Computed values

Formula	Symmetry	System	Functional	Remark	Result
Ru(tmm)(CO)2 adsorbed on Ru/Si-terminated CsCl-type RuSi(110)	-	tmm: trimethylenemethane	RPBE//rev-vdW-DF2	the same calculation in rev-vdW-DF2 missed its lab check	reaction energy to form it from solid ruthenium and gaseous CH4, H2O and H2 8.57 eV
bare TiN(100)	-	reaction MoCl5 → MoCl4* + Cl* at a full inhibitor layer of thiophene (bound by thiophene → C4H3S* + ½ H2; 3.9 per nm²), less one molecule per cell,, 1.78 nm² cell, gas at 10 Pa	transition-state theory on optB88-vdW//r²SCAN+rVV10	not checked against measurements; its electronic state is in doubt; the product can fall back, so it assumes a further step that takes 1 s; with estimated vibrations	log10 of the net turnover frequency in s⁻¹ at 250 °C, neglecting competing reactions 2.1; log10 of the net turnover frequency in s⁻¹ at 400 °C, neglecting competing reactions 1.8; log10 of the net turnover frequency in s⁻¹ at 550 °C, neglecting competing reactions 1.6
freestanding (100)-oriented HfO2 thin film 6 cation layers thick, cut from the ferroelectric orthorhombic Pca2_1 phase	-	P ∥ c, 1 × (O → NH) per face, 25 Å² cell	r²SCAN+rVV10	not checked against measurements; sensitive to the arrangement of H	absolute difference in E_vac between the top and bottom surfaces 0.00 eV; ionisation energy minus that of the adsorbate-free film (taken from the bulk valence band edge, mean of both sides) -1.11 eV
amorphous InGaZnO4 of low density (5.24 g/cm³)	-	O atom (bonded to 1 In, 2 Ga and 1 Zn; 2.98 Å from the defect) at an O vacancy (charge 0; the missing O was bonded to 1 In, 1 Ga and 1 Zn; nearest metals Ga at 1.5 Å, In at 1.9 Å, Zn at 3.0 Å, Zn at 3.4 Å and Zn at 3.7 Å)	HSE06 on r²SCAN geometries	such values missed their lab check; a learned potential made the glass	¹⁷O QCC (C_Q) 3.53 MHz
reaction of H3O⁺(aq) with the low-k SiOCH model cluster SiF3-CH3 that hydrolyzes the Si–C bond	-	with 3 extra explicit water molecules and 1 M etchant, via an associative route	PBE0-D3(BJ)/SMD//B3LYP-D4	this method missed its lab check; in ωB97M-V/SMD it lies below a neighboring minimum, so is no barrier from that side; probably too high, as the hydronium must stay beside the bond	Gibbs energy ΔG of the Si–O bond-breaking transition state TS3 at 25 °C referenced to infinitely separated reactants 103.3 kJ mol⁻¹
Mo + Te system (two neutral atoms in free space)	-	spin-polarized (unrestricted), lowest state found	scalar-relativistic r²SCAN	-	⟨S**2⟩ at r = 0.8 Å 0.00; ⟨S**2⟩ at r = 0.9 Å 0.00; ⟨S**2⟩ at r = 1 Å 2.01; ⟨S**2⟩ at r = 1.1 Å 2.01; ⟨S**2⟩ at r = 1.2 Å 0.00; ⟨S**2⟩ at r = 1.3 Å 0.00
polar orthorhombic (Pca21) HfO2 with Co on 6.25% of the cation sites and compensating vacancies on 3.12% of the O sites	-	stress-free, one quasi-random Hf30Co2O62 cell, single domain, axis 1 the long one and 3 along the polarization as counted from fluorite	GGA-PBEsol	not checked against measurements	elastic constant C11 341 GPa; elastic constant C22 360 GPa; elastic constant C33 370 GPa; elastic constant C23 123 GPa; elastic constant C13 109 GPa; elastic constant C12 131 GPa
atomic O on the (0001) face of β-Si3N4 with 6.0 OH and 6.0 NH per nm²	-	at an adsorbate coverage of 0.67 per square nanometre	r²SCAN+rVV10	the surface is metastable, as it has a lower form; a bond of the surface opens	net Bader charge of the adsorbate -1.03 e; vacuum level shift ΔE_vac due to adsorption -0.25 eV; absolute Hirshfeld spin moment of the adsorbate 0.00 μ_B
an isolated pair of neutral F and Cd atoms	-	lowest electronic state found, relative to the separate atoms	scalar-relativistic CCSD(T)	not checked against measurements	potential energy of interaction with the atoms 0.5 Å apart 866.6 eV; potential energy of interaction with the atoms 0.6 Å apart 480.4 eV; potential energy of interaction with the atoms 0.7 Å apart 280.8 eV; potential energy of interaction with the atoms 0.8 Å apart 170.8 eV; potential energy of interaction with the atoms 0.9 Å apart 106.7 eV; potential energy of interaction with the atoms 1 Å apart 67.48 eV
otherwise H-covered 4H-SiC(000-1) with bilayer steps	-	reaction SiH2(g) → SiH2* (addition to dangling bonds; the Si atom bridges the two sites) at two neighbouring atoms of a step's edge (bare Si and bare Si), 2.62 nm² cell	r²SCAN+rVV10	the saddle may be that of another motion	Si-Si distance at the transition state (a bond that the reaction forms, shorter of two) 2.36 Å; Si-Si distance at the transition state (a bond that the reaction forms, longer of two) 3.89 Å; lower bound on the imaginary mode frequency at the first-order saddle point 118 cm-1
wet-etch step in which H3PO4 in water breaks the Ti-O bond of the TiO2 cluster model Ti(OH)3-OTi(OH)3	-	1 M etchant, 3 more waters treated explicitly, bond from the metal to the incoming group forms first	ωB97M-V/C-PCM//B3LYP-D4	this method missed its lab check; includes the metal's uptake of water; the metal may hold too few waters; forms with a further bridge, which can be much lower, were left out	ΔG of INT3 vs. separated reactants (bond intact, new ligand other than H2O on the metal, 25 °C) -15.1 kJ mol⁻¹; Gibbs free energy of the product complex relative to the separated reactants at 25 °C 17.1 kJ mol⁻¹
fluorinated α-Al2O3(0001), with 15.3 F per nm²	-	ligand transfer F* + AlCl(CH3)2 → Cl* + AlF(CH3)2, which hands Cl to a top Al atom (originally bonded to 3 O and 3 F; already with 1 Cl in place of as many F), 1.37 nm² cell	transition-state theory on RPBE//r²SCAN+rVV10	r2SCAN+rVV10 missed its lab check on barriers; a lower path may exist; a surface atom is also pulled from its site; the products lie above the transition state	common logarithm of the reaction frequency per free site in s⁻¹ at 150 °C, gas supplied at 1 Torr -25.7; common logarithm of the reaction frequency per free site in s⁻¹ at 250 °C, gas supplied at 1 Torr -20.8; common logarithm of the reaction frequency per free site in s⁻¹ at 350 °C, gas supplied at 1 Torr -17.5
gas-phase dissociative ionization e⁻ + SnHMe3 → SnMe3 + H⁺ + 2 e⁻	-	-	r²SCAN-D4//ωB97X-D3(BJ)	not checked against measurements	thermodynamic threshold energy at 0 K 16.72 eV
ring-closed C(CH(CH3)2)CH(O)CHC(CH3)CHCH adsorbed on ruthenium (0001)	-	-	r²SCAN+rVV10//rev-vdW-DF2	the same calculation in rev-vdW-DF2 missed its lab check	reaction energy to form it from the gases CH4, H2O and H2 7.44 eV
cycloocta-1,5-diene adlayer on Cu(111)	-	0.9 nm² cell, cod: 1,5-cyclooctadiene	optB88-vdW//rev-vdW-DF2	not checked against measurements; at best metastable in rev-vdW-DF2; a forced packing, past saturation	mean adsorption energy per adsorbate at 4.4 per nm² (negative values mean binding) 1.44 eV
Ni vacancy on Ni/Si-terminated fluorite NiSi2(110)	-	unreconstructed surface	RPBE	the same calculation in r2SCAN missed its lab check on pure metals' adatoms; its lowest form is Si vacancy plus Si on Ni's site; a lower path may exist; this ideal face wouldn't be stable in equilibrium	hopping barrier along [-110] 1.23 eV; saddle-point energy Esp for jumps parallel to [-110], measured from the unreconstructed defect 1.02 eV
Ti in place of one Pt atom 1.0 Å below the Si-terminated PtSi(011) surface	-	axes b < a < c	RPBE on rescaled rev-vdW-DF2 geometries	the same calculation in rev-vdW-DF2 missed its lab check on pure metals	formation energy of substitutional Ti on the Pt site (referenced to the elemental solids) 0.70 eV; impurity segregation energy, E(this site) − E(same site type 4.0 Å deep) 0.34 eV
gas-phase DEA channel W(CO)2(NH3) + e⁻ → W(CO)(NH3)⁻ + CO	-	-	CCSD(T)//ωB97X-D3(BJ)	not checked against measurements	thermodynamic threshold energy at 0 K 1.39 eV
(111)-stacked superlattice of perovskite-structured SrTiO3 and SrSnO3	-	stress-free P21/c phase, 1/1 cation-plane repeat, referred to the pseudocubic cell with a ≤ b ≤ c	GGA-PBEsol	the same calculation in r2SCAN+rVV10 missed its lab check; omits the quantum motion that keeps real SrTiO3 non-polar	soft TO mode frequency for E ∥ a 144 cm-1; soft TO mode frequency for E ∥ b 136 cm-1; polar soft-mode frequency ωSM along c 136 cm-1; soft-mode fraction of the ionic dielectric constant along a 0.24; b-axis soft-mode contribution normalized to the b-axis ionic dielectric constant 0.15; ratio of the soft-mode dielectric strength to the ionic permittivity along c 0.15
gas-phase dissociative ionization e⁻ + Ge(OH)(hfac) → Ge(hfac)⁺ + OH + 2 e⁻	-	hfac: hexafluoroacetylacetonato	PBE0-D3(BJ)//ωB97X-D3(BJ)	not checked against measurements	thermodynamic threshold energy at 0 K 10.79 eV
amorphous SiO2 of ordinary density, built by bond switching	-	one CO2 molecule, at one cell's bottleneck, in a ring of 7 Si and 7 O atoms, centred 2.5 Å from the nearest atom of the undisturbed glass, closest contact O to O 2.49 Å	transition-state theory on r²SCAN+rVV10	not checked against measurements; the glass is a bond-switching model; uncertain by an order of magnitude or more; a real film may be far more permeable	decimal logarithm of the permeability P (mol m⁻¹ s⁻¹ Pa⁻¹) of that simulation cell in the dilute-gas limit at 200 °C -21.5; decimal logarithm of the permeability P (mol m⁻¹ s⁻¹ Pa⁻¹) of that simulation cell in the dilute-gas limit at 400 °C -19.8; decimal logarithm of the permeability P (mol m⁻¹ s⁻¹ Pa⁻¹) of that simulation cell in the dilute-gas limit at 900 °C -17.9
pseudomorphic Nb film on W(110)	-	-	GGA-PBEsol	the same calculation in r2SCAN+rVV10 missed its lab check on wetting	layer 1 addition energy per atom, relative to the equilibrium bulk metal (negative: wets) -0.58 eV; formation energy per atom of monolayer 2 relative to the unstrained bulk metal -0.08 eV; formation energy per atom of monolayer 3 relative to the unstrained bulk metal 0.03 eV; first-monolayer wetting energy per unit area relative to the bulk metal (negative = wetting) -1.31 J/m²; overlayer-to-subsurface energy difference per atom, E_sub − E_surf, for the first ML capped by one substrate layer 0.37 eV
C2H4 adsorbed on H-terminated Si(111), with one H on each top Si atom	-	non-dissociative adsorption, θ = 0.87 nm⁻²	rev-vdW-DF2//r²SCAN+rVV10	not checked against measurements; at best metastable, as a reacted form is lower in r2SCAN+rVV10	adsorption energy, defined as E(adsorbate/surface) − E(surface) − E(free adsorbate) -0.14 eV
clean Si(001)-2×1, with one Ge atom just under the site	-	reaction AsH3(g) → AsH2* + H* (dissociative adsorption) at the two atoms of one dimer (bare Si and bare Si), 2.36 nm² cell	r²SCAN+rVV10	-	r(As-Si), bond formed, in the product geometry 2.38 Å; r(H-Si), bond formed, in the product geometry 1.49 Å
P21/c monoclinic phase of HfO2 with Ti dopants occupying 6.25% of cation sites	-	on a (111) polar-phase template at +1% epitaxial strain, in its own energetically favored orientation, one Hf30Ti2O64 quasirandom configuration	r²SCAN+rVV10	not checked against measurements; the monoclinic phase is strongly distorted	direction-averaged clamped-strain static permittivity 32.3; εr,⊥ (static, clamped), long axis ~55° and twofold axis ~55° to the film's normal, normal within its acute angle 22.1; mean electronic dielectric constant 4.65; lowest principal static κ at fixed strain 16.5; ε2^S (static, ε1^S ≤ ε2^S ≤ ε3^S, principal values) 26.3; largest principal static dielectric constant at fixed strain 54.1
Si2N2O on Si(001)	-	O atom (bonded to 2 Si at 1.60 to 1.62 Å with an angle of 116°; 2.6 Å from the defect's centre; 4.1 Å into the amorphous Si2N2O from the interface) at a Si dangling bond (backed by two N and one O) with added OH (charge 0; 3.9 Å into the amorphous Si2N2O from the interface) in a stack	HSE06 hybrid DFT	one small model of the interface	ground-state intrinsic atomic orbital charge q_IAO of O -0.89 e
gaseous Co(MeCp)2	-	name: bis(methylcyclopentadienyl)cobalt	ωB97M-V without VV10//ωB97X-D3(BJ)	not checked against measurements	rotationally averaged electronic polarisability in the static limit 22.5 Å3
amorphous Ga-Zn-O with Ga:Zn = 2:1	-	Zn atom (bonded to 4 O; to 5 O without the defect; 2.58 Å from the defect) at an O vacancy holding one H (charge +1; as H on metal; the missing O was bonded to 2 Ga and 2 Zn; nearest metals Ga at 1.8 Å, Zn at 2.1 Å, Ga at 2.4 Å, Zn at 2.6 Å and Ga at 3.4 Å)	LAK on r²SCAN geometries	such values missed their lab check; a learned potential made the glass	⁶⁷Zn quadrupole coupling C_Q (eQV_zz/h) -29.7 MHz
perovskite modification of PbTiO3	-	(001) film at +1% biaxial strain, space group Amm2	r²SCAN+rVV10	not checked against measurements	ΔE_strain relative to the unstrained structure 35.0 meV per formula unit; mean of the two in-plane principal stresses (tension taken as positive) 1.7 GPa
MoSi2	I4/mmm	free-standing 1.26 nm diameter [100] nanowire, 30 atoms per repeat, as Mo10Si20	RPBE on rescaled r²SCAN geometries	not checked against measurements	E − E_bulk per atom at 0 K 0.577 eV/atom; excess energy normalized by the nominal surface area at 0 K 2.15 J/m²
C at the coincidence interface of Cu(111) with Si-terminated 3C-SiC(111)	-	one solute atom per 0.72 nm², matched at 13:9 surface cells, rotated by 13.9°, SiC strained by -1.4% and -1.4%	r2SCAN meta-GGA	this method missed its lab check; an idealized interface, with no sites tried inside the SiC; the conductor would break within itself first; includes a transfer of charge that parted faces wouldn't have	ΔW_sep per solute atom (Rice-Wang), solute on the SiC fracture surface, negative for embrittlement -2.07 eV; segregation-induced change in W_sep per unit area (solute staying on the SiC fracture surface) -0.46 J/m²
clean Mo(110)	-	surface Mo atom (bonded to H and 10 Mo, and to C of the adsorbate; 0.1 Å above the adsorbate-free surface's top heavy atom) beside reacted AlHMe2 (split into CH3Al (on Mo), H (on Mo) and CH3 (on Mo)), surface concentration Γ = 0.89 nm⁻²	r²SCAN+rVV10	other products may be lower	Mo-H bond distance 2.01 Å; minimum Mo–Mo bond length 2.69 Å; longest Mo–Mo bond 3.16 Å; Mo–C bond length to the adsorbate 2.43 Å